Computed values

At the r2SCAN+rVV10 level, a free-standing (111) slab of polar orthorhombic (Pca21) Hf$_{0.5}$Zr$_{0.5}$O$_2$ with 5 cation layers (polar axis c, Hf and Zr in alternate planes, with 1 × (O replaced by 2 Cl) on each face per 45 Å² cell) (remark: not checked against measurements; includes the effect of the field from its faces' net charge; it may have no barrier to the lower form; only metastable) shows a surface excess stress per side of the slab, parallel to the 7.14 Å cell axis (negative if compressive) of 1.82 N/m, a surface excess stress per side of the slab, at right angles to the 7.14 Å cell axis (negative if compressive) of 1.02 N/m and a magnitude of the shear component of the excess stress per face along the 7.14 Å axis of 0.42 N/m.